First-principles data

The initial uptake of GeH4 with no inhibitor on bare Si(100), with buckled dimers (p(2×2)) versus amorphous Si2N2O with 1.7 NH2, 3.4 OH and 3.4 NH per nm² (10 Pa precursor partial pressure) was studied in transition-state theory on r2SCAN+rVV10 (no better than guessing on published processes) (remark: this method missed its lab check on sticking probabilities; first steps on ideal surfaces, not a film's selectivity; one patch of a glass that a learned potential made; the slab has a lower form; this approach missed its lab check on selectivity; uptake on bare Si may be too low), where its log10 of the uptake rate on bare Si over that on Si2N2O (400 °C) equals 11.4, its log10 of the uptake rate on bare Si over that on Si2N2O (500 °C) equals 10.0 and its log10 of the uptake rate on bare Si over that on Si2N2O (600 °C) equals 8.6.